First-principles data

Within HSE06 band edges on the r2SCAN+rVV10 line-up, a ferroelectric Pca2_1 Hf₀.₅Zr₀.₅O₂(001) film sandwiched between O-terminated IrO₂(100) electrodes under short-circuit conditions (8 cation planes thick, ordered alloy, rutile IrO2 strained to fit the film, abrupt single-domain model, polarization counted from cubic fluorite, with 1/2 O removed for each outermost cation at its top interface, polarized away from the top interface) (remark: this method missed its lab check) is found to have an electron barrier height for polarization directed away from the interface of 2.83 eV, an n-type SBH (polarization into the interface) of 1.87 eV, a Schottky barrier for holes Φ_Bp (P away from the contact) of 2.92 eV and a p-type Schottky barrier with polarisation pointing towards the interface of 3.87 eV.
cubic aluminum arsenide (F4̄3m) (under (111)[1̄1̄2] shear, all other stress components relaxed) was studied in DFT (r2SCAN) (remark: on a k-mesh that may miss the band edges; past the first instability in r2SCAN), where its computed bandgap under a shear strain of 31.5% equals 0.00 eV and its computed bandgap under a shear strain of 35% equals 0.00 eV.
Mg-doped polar orthorhombic HfO₂ (Pca2₁) with Mg on 6.25% of cation sites and charge-compensating vacancies on 3.12% of O sites (in-plane cell vectors of the polar phase's (001) plane scaled by -2% biaxial strain, own orientation of lowest energy, one special quasi-random Hf₃₀Mg₂O₆₂ cell) was studied in r2SCAN+rVV10, where its ECN of Mg equals 5.2, its mean bond length at Mg sites equals 2.068 Å, its ECN of Hf equals 6.6, its mean bond length at Hf sites equals 2.120 Å, its ECN of O equals 3.4 and its mean bond length at O sites equals 2.117 Å.
The etch step (*As)2(*AsF)InF → the surface without it + InF(g) (InF leaving; once the site has reacted with 1 F2) on clean (110) surface of InAs (simulation cell with a 1.57 nm² cross-section parallel to the surface) was studied in r2SCAN+rVV10 (remark: not checked against measurements; it's only for a move to another site), where its ΔE_r for forming the adsorbed products, before they desorb equals 0.78 eV.
Within DFT (PBEsol), H diffusion along the Ir(111)/Ti-terminated TiN(111) coincidence interface (surface cell ratio 16:13, misorientation 13.9°, ε1 = 0.8% and ε2 = 0.8% in TiN) (remark: the same calculation in r2SCAN missed its lab check; an idealized interface) is found to have an activation enthalpy of diffusion in the [1̄01] direction, including any defect formation enthalpy of 0.50 eV, an activation enthalpy of diffusion in the [12̄1] direction, including any defect formation enthalpy of 0.50 eV, an activation energy in the easiest direction minus the bulk value of 0.07 eV and an activation energy of the triple product sδD_gb minus that of bulk diffusion (easiest direction) of -0.69 eV.
Within DFT (r2SCAN), an In atom (bonded to 5 O; 2.83 Å from the defect) at interstitial H (charge -1; as a hydroxyl; nearest metals In at 2.6 Å, In at 2.6 Å, In at 2.8 Å, In at 2.9 Å and In at 3.3 Å) in a-In-Ga-O (cation ratio In:Ga = 2:1) (remark: such values missed their lab check, which had only other elements; a learned potential made the glass; metals trap two of the electrons, and in HSE06 such forms are almost never as stable as charge +1) is found to have a ¹¹⁵In C_Q of 152 MHz and a η (EFG) of 0.51.
Within binary-encounter-Bethe (BEB) theory on G0W0 levels//ωB97X-D3(BJ), gaseous GaH(OH2) (name: aquahydridogallium) (remark: this method missed its lab check) is found to have a total electron-impact ionization cross section at the peak of 7.05 Å².
Within r2SCAN on HSE06 geometries, the Ga_C defect in cubic carbon (Fd3̄m) (charge +1, spin 1, about C3v symmetry, nucleus: Ga with 4 C at 1.76 to 1.82 Å, part of the defect, 1.82 Å from the atom with the most spin) (remark: probably depends on the cell's size) is found to have a nuclear quadrupole coupling constant (NQCC) of gallium-69 of -61.4 MHz and a Voronoi spin population of the atom of 0.112 electrons.
Within CCSD(T)//ωB97X-D3(BJ), the gas-phase dissociative electron attachment e⁻ + SnMe3(iPr) → SnMe2(iPr)⁻ + CH3 (remark: not checked against measurements) is found to have a thermochemical threshold E_th(0 K) of 1.29 eV.
Within LC-ωPBE-D3(BJ)/SMD//B3LYP-D4, the reaction in which HO₂⁻ in water oxidizes the silicon–silicon bond of the Si model cluster SiH(SiH₃)₂-SiH₃ (etchant 1 mol dm⁻³, 1 additional explicit solvent water, stepwise oxidation) (remark: this method missed its lab check; with so few waters the separated reactants lie too high, so the etchant seems too reactive) is found to have a Gibbs free energy of the reactant complex relative to the separated reactants at 25 °C of 35.5 kJ mol⁻¹, a Gibbs free energy of the intermediate (bond intact) relative to the separated reactants at 25 °C of 14.8 kJ mol⁻¹, a relative free energy ΔG of transition state 2 (Si–O formation with rupture of Si–Si and O–O) at 25 °C with the separated reactants taken as zero of 52.2 kJ mol⁻¹ and a relative Gibbs energy of the post-reaction complex (25 °C, separated reactants as zero) of -475.0 kJ mol⁻¹.
the reaction Ni(dmap)2* → Ni(CH3N(CH3)CH2C(CH3)O)(dmap)* + H* on Ni/Si-terminated NiSi(111) precovered with 2.6 N(CH3)2 per nm² (1.54 nm² cell, dmap: 1-dimethylamino-2-propoxide) was studied in rev-vdW-DF2 (remark: this method missed its lab check on clean surfaces' barriers; the layer rearranges into a higher form than its reference, and a lower one may exist; a lower path, on which other bonds change too, may exist; the clean surface was searched harder than the layer), where its transition-state energy relative to that on the clean surface, both referenced to the gas phase equals 2.42 eV.
A hydroxyl's O at interstitial H (charge -1; with two electrons trapped on metals) in In-Ga-Zn oxide (amorphous, 1:1:4 metal atomic ratio) was studied in LAK ΔSCF on r2SCAN geometries (remark: a learned potential made the glass; without the cell's charged background, about 0.2 eV higher per unit of positive charge; most sites may ionize in a larger cell; some sites aren't minima in HSE06; some sites include a lasting rearrangement of the glass; most sites are probably less stable than at charge +1), where its mean O 1s core-level binding-energy shift over the 7 sites bonded to 3 Zn (relative to the O mean in the defect-free film) equals 1.23 eV.
an isolated Al adatom on a 1T-ZrS₂ monolayer was studied in DFT (PBEsol) (remark: the same calculation in r2SCAN+rVV10 missed its lab check on metal adatoms), where its adsorption energy referenced to the isolated gas-phase atom (negative if bound) equals -3.162 eV.
Al on Ga's site next to F on N's site in wurtzite GaN (P63mc) (charge +1, spin 1/2, about Cs symmetry, nucleus: N with 4 Ga at 1.91 to 1.97 Å, 3.75 Å from the atom with the most spin, mean of 2 alike) was studied in DD-PBE0 on HSE06 geometries (remark: this charge is never the stable one), where its a_iso(¹⁴N) equals 11.0 MHz, its axial part b of the ¹⁴N hyperfine interaction (A∥ = a_iso + 2b) equals 1.16 MHz, its C_Q(¹⁴N) equals 0.51 MHz and its Voronoi spin population of the atom equals 0.027 electrons.
The mean spectrum of 8 random O atoms in In-Ga-Zn oxide (amorphous, 1:4:1 metal atomic ratio) (no defects, quench #1, broadening = 1 eV, energy calibrated to expt. ZnO peak) was studied in r2SCAN with half a core hole (remark: not checked against measurements; a learned potential made the glass), where its peak absorption cross section at the oxygen K edge (1st peak out of 2) equals 1.11 Mb and its σ_peak (O K-edge, 2nd of 2 peaks) equals 1.09 Mb.
Ba-doped polar orthorhombic Hf₀.₅Zr₀.₅O₂ (Pca2₁) with Ba on 3.12% of cation sites and charge-compensating vacancies on 1.56% of O sites (+1% biaxially strained (001) film, disorder represented by a single Zr₁₆Hf₁₅BaO₆₃ SQS, concerted polarization flip via Pbcm as the oxygens pass between cations from one side of their plane to the other) was studied in HSE06 on r2SCAN+rVV10 geometries, where its computed bandgap energy (at the transition state) equals 4.89 eV.
The ligand transfer F* + Ti(NMe2)4 → NMe2* + TiF(NMe2)3, which hands NMe2 to a top Hf atom (originally bonded to 6 F) on HfF4(100) (1.52 nm² cell) was studied in rev-vdW-DF2//r2SCAN+rVV10 (remark: not checked against measurements), where its reactant adsorption energy before reaction (negative means binding) equals -1.55 eV, its reaction energy ΔE = E(separated products) − E(separated reactants) equals -0.48 eV, its reaction energy from the separated reactants to the adsorbed products, before desorption equals -1.54 eV and its desorption energy (E_des) of the gas-phase product equals 1.06 eV.
The (Si_Al + Hᵢ) complex in corundum (alumina) (total magnetic moment 1 μB for q = +1 and 0 μB for q = 0, metastable configuration at q = 0) was studied in DD-r2SCAN (remark: one charge is never the lowest (negative U); such values missed their lab check), where its PL FWHM (0 K, electron capture, initial charge +1) equals 0.88 eV and its emission linewidth at 0 K for hole capture by the 0 charge state equals 0.93 eV.
Within HSE06 on r2SCAN+rVV10 geometries, Pca2_1 Hf₀.₅Zr₀.₅O₂:(Al,Ti) with 6.25% Al and 3.12% Ti on the cation sublattice and 1.56% charge-compensating V_O on the O sublattice (stress-free, single Zr₁₅Hf₁₄Al₂TiO₆₃ special quasirandom structure, collective polarization reversal through the nonpolar tetragonal intermediate) (remark: not checked against measurements; the tetragonal structure is distorted) is found to have a ΔE_sw (switching barrier) of 53.1 meV per formula unit.
Within hybrid DFT (HSE06), the (Nb_Hf + Sn_Hf) complex in monoclinic hafnium oxide (P2₁/c) (lowest-energy configuration for each charge state) (remark: the supercell may bias an open shell's anisotropy; its two charges lie on unlike sites or axes; not checked against measurements) is found to have an ε(0/-2) − E_VBM at ΔV/V = -1.5% (hydrostatic) of 4.623 eV, an ε(0/-2) − E_VBM at ΔV/V = +1.5% (hydrostatic) of 4.350 eV, a (0/-2) charge transition level above the VBM at -2% biaxial strain in the (001) plane of 4.823 eV, a (0/-2) charge transition level above the VBM at +2% biaxial strain in the (001) plane of 4.155 eV, a thermodynamic transition level ε(0/-2) relative to the valence band maximum, uniaxial stress along [100] giving -1% strain of 4.569 eV and a thermodynamic transition level ε(0/-2) relative to the valence band maximum, uniaxial stress along [100] giving +1% strain of 4.392 eV.
Within ωB97M-V/SMD//B3LYP-D4, the second intermediate in the aqueous cleavage of the Si-N bond of Si(NH2)2-NH in the ring Si(NH2)2NH(SiH2NH)3 (a cluster model of silicon nitride) by H3PO4 (3 further explicit waters, etchant at 1 mol/L, associative path; at this point: adduct) is found to have a WBI of the Si–N bond to the leaving group of 0.54, an IAO net charge q(Si) of the central atom of 1.72 e, an intrinsic atomic orbital (IAO) charge of the departing nitrogen of -0.96 e and a Si-O Wiberg bond order (new bond) of 0.55.
Within LAK on r2SCAN geometries, an O atom (neighbours Ga at 1.85 Å (which has 4 O), Ga at 1.88 Å (5 O), In at 2.00 Å (5 O); 2.44 Å from the defect) at interstitial H (charge -1; as H on metal; nearest metals Ga at 1.8 Å, In at 2.1 Å, In at 2.3 Å, In at 3.0 Å and Ga at 3.3 Å) in a-In-Ga-O (cation ratio In:Ga = 1:1) (remark: such values missed their lab check; a learned potential made the glass; usually not the lowest form at this charge) is found to have an electric quadrupole coupling constant C_Q of the O-17 nucleus of 4.42 MHz and a η (EFG) of 0.26.
interstitial H in amorphous In-Ga-Sn oxide (In:Ga:Sn = 4:1:1) (155-atom sample no. 6, Fermi level at the conduction band minimum, against ½H2) was studied in hybrid DFT (HSE06) (remark: a learned potential made the glass; not checked against measurements), where its formation energy of the energetically most favourable site, charge +1 equals -1.69 eV and its energy of formation at the most favourable site (charge -1, only the hydride included at -1) equals 1.14 eV.
An O atom (bonded to 3 Ga; 2.65 Å from the defect) at interstitial H (charge -1; as H on metal; nearest metals Ga at 1.5 Å, Ga at 2.5 Å, Ga at 3.0 Å, Ga at 3.1 Å and Ga at 3.3 Å) in a-In-Ga-O (cation ratio In:Ga = 1:2) was studied in LAK on r2SCAN geometries (remark: such values missed their lab check; a learned potential made the glass; usually not the lowest form at this charge), where its electric quadrupole coupling constant C_Q of the O-17 nucleus equals 6.28 MHz.
Within ωB97M-V/C-PCM//B3LYP-D4 with no outer waters, the aqueous complexation of [Mo(H₂O)₆]³⁺ with the dianion C₃H₂O₄²⁻ yielding [Mo(C₃H₂O₄)(H₂O)₄]⁺ plus 2 H₂O (ligand, in any protonation state: malonate) (remark: the same calculation in ωB97M-V/SMD missed its lab check) is found to have a log K for binding at 25 °C of 36.6.
Within DFT (r2SCAN), an In atom (neighbours O at 2.00, 2.06, 2.14, 2.19 and 2.33 Å; nearest metal Zn at 2.84 Å; 2.23 Å from the defect) at an O vacancy (charge +2; the missing O was bonded to 2 In and 1 Ga; nearest metals Ga at 2.0 Å, In at 2.2 Å, In at 2.5 Å, Ga at 3.3 Å and Zn at 3.6 Å) in In-Ga-Zn oxide (amorphous, 2:1:2 metal atomic ratio) (remark: not checked against measurements; a learned potential made the glass; includes a lasting rearrangement of the glass; without the cell's charged background, about 0.2 eV higher per unit of positive charge; with the core hole its sign may differ) is found to have an initial-state indium 1s core-electron binding energy minus its mean value in the film without defects of 0.38 eV and an In 1s binding energy shift without final-state effects, relative to the same atom in the absence of the defect of 0.73 eV.
Within LAK on r2SCAN geometries, an O atom (bonded to 2 In, 1 Ga and 1 Zn; 3.23 Å from the defect) at an O vacancy holding one H (charge -1; as H on metal; the missing O was bonded to 3 In; nearest metals In at 1.9 Å, In at 2.2 Å, In at 2.2 Å, Zn at 3.5 Å and Zn at 3.5 Å) in In-Ga-Zn oxide (amorphous, 3:1:2 metal atomic ratio) (remark: such values missed their lab check; a learned potential made the glass; it may ionize in a larger cell; metals trap two of the electrons, and in HSE06 such forms are almost never as stable as charge +1; includes a lasting rearrangement of the glass) is found to have an electric quadrupole coupling constant C_Q of the O-17 nucleus of -2.10 MHz.
Within r2SCAN + harmonic transition-state theory, oxygen vacancy near the HfO₂/GaN(0001) interface (4.8 Å into the amorphous HfO2 from interface 1, the Ga face, (0001), of GaN against HfO2, total charge +1, reaction: H in the O vacancy → the vacancy + H on a nearby anion) (remark: one path at one site in one model; a higher saddle may be missing; only H's modes are counted; no tunnelling; not checked against measurements) is found to have a k_f,H/k_f,D at 125 °C of 0.8, a k_f,H/k_f,D at 400 °C of 1.0, a hydrogen-to-deuterium isotope effect on the backward reaction rate at 125 °C of 1.8 and a hydrogen-to-deuterium isotope effect on the backward reaction rate at 400 °C of 1.6.
Within DFT (r2SCAN), an O atom (bonded to 3 Ga; 3.86 Å from the defect) (the higher in shift of 2 such) at an O vacancy (charge 0; the missing O was bonded to 3 Ga; nearest metals Ga at 1.5 Å, Ga at 1.7 Å, Ga at 2.9 Å, Ga at 3.0 Å and Zn at 3.5 Å) in a-Ga-Zn-O (cation ratio Ga:Zn = 5:1) (remark: not checked against measurements; a learned potential made the glass; with the core hole its sign may differ) is found to have an initial-state oxygen 1s core-electron binding energy minus its mean value in the film without defects of 0.24 eV and an O 1s binding energy shift without final-state effects, relative to the same atom in the absence of the defect of 0.08 eV.
Within r2SCAN ΔSCF on r2SCAN+rVV10 geometries, a surface N atom (bonded to 2 H and Si, and to C of the adsorbate; donating 2 H bonds to N; 0.6 Å below the adsorbate-free surface's top heavy atom) beside intact adsorbed MeCHO on amorphous Si₂N₂O surface with NH₂, OH and NH densities of 1.7, 3.4 and 3.4 nm⁻², respectively (0.85 nm⁻² coverage) (remark: its lab check passed, but had no case like this; one small patch, and a learned potential made the glass; the surface is metastable, as it has a lower form; at best metastable, as a reacted form is lower) is found to have a N 1s core ionization energy (relative to the vacuum level of the surface with no adsorbate, calibrated using one experimental peak) of 404.82 eV, a N 1s core-level shift with respect to the substrate line of 2.62 eV, a N 1s XPS shift due to initial-state effects, measured from the substrate's own peak of 1.92 eV and a final-state component of the N 1s CLS (referenced to the substrate line) of 0.70 eV.
perovskite SrHfO3 with 2 Nd for Sr and 1 Sr vacancy in 8 formula units (lowest arrangement found, stress-free, space group Pm, pseudocubic axes a ≤ b ≤ c) was studied in DFT (PBEsol) (remark: not checked against measurements; includes local shifts around the defects), where its mean polar off-centring of hafnium along the a axis equals 0.026 Å, its mean polar off-centring of hafnium along the b axis equals 0.000 Å, its mean polar off-centring of hafnium along the c axis equals 0.028 Å and its ionic polarisation using formal charges equals 9.5 μC/cm².
the reaction HCHO* → HCO* + H* on Ru(0001) precovered with 1.3 dmpd per nm² (1.59 nm² cell, dmpd: 2,4-dimethylpentadienyl) was studied in harmonic transition-state theory on r2SCAN+rVV10//rev-vdW-DF2 (remark: the same calculation in rev-vdW-DF2 missed its lab check on clean surfaces' barriers; an adsorbed state may be short-lived), where its log10 of the reverse rate constant in s⁻¹ at 300 °C, per site at unit coverages equals 7.1.